Calculated properties

trigonal PbB2O3F2 [P31m] by HSE06 → ΔHf -2.5 eV/atom
KCrCl3 [Pnma] by r2SCAN+U → ΔHf -1.7 eV/atom [expt.: KCrCl3 (phase not stated): formation enthalpy -203.7 kcal/mol, or -1.767 eV/atom]
cubic mercury (Hg) [Pm-3n] by PBE → ΔHf 0.0 eV/atom
hexagonal Sn5Ba [P6/mmm] by LDA → ΔHf -0.4 eV/atom
CaBe2Ge2-type Ir2YSi2 by r²SCAN → ΔHf -1.1 eV/atom
monoclinic Fe3Cs4F13 [P2/m] by r2SCAN+U → ΔHf -2.9 eV/atom
orthorhombic SrRbBr3 [Cmcm] by r2SCAN+rVV10 → ΔHf -2.3 eV/atom
TiOsIrGa [F-43m] by r²SCAN → ΔHf -0.7 eV/atom
NaLiNi2F6 [Pc] by r²SCAN → ΔHf -2.6 eV/atom
CdSb2O6 [P63/mcm] by r²SCAN → ΔHf -1.5 eV/atom
Ca2ReTcO6 [P-1] by r²SCAN → ΔHf -2.4 eV/atom
trigonal Ni2Be4N3 [P-3m1] by PBE → ΔHf -0.6 eV/atom